DFT results

We ran RPBE on Li3Y13O10N6 (space group P4/mmm) (compare: mixture) and found that its bandgap computed using the RPBE functional is 0.00 eV.